1. rock-salt sodium fluoride: PBEsol unit-cell parameter a 4.646 Å, ρ<sub>calc</sub> 2.781 g/cm3, mean nearest-neighbour distance 2.323 Å, average distance between Na and its 6 nearest neighbours 2.323 Å; vs observed: a = 4.634 Å (fcc, 299 K), density = 2.804 g/cm³ (rock salt, X-ray density)
2. MoRe<sub>3</sub>S<sub>4</sub>Te<sub>4</sub> (R3m, no. 160), chlorine dopant on a sulfur site (ClS) (next to 3 Re), on 1 of 8 sublattice sites: r2SCAN unit-cell parameter a 7.152 Å, lattice parameter c 17.77 Å, average of the 3 shortest interatomic distances from the doping site 2.408 Å, relative variation of the volume per atom -0.089 %